HSE06 run on Cs5F4Cl (C2/m), (110) slab, 8.1 Å film finished: electron affinity = 0.72 eV
WC run on Hf3ZrBi2As2 (P3m1), (11-20) slab, 5.9 Å film finished: electron work function = 3.96 eV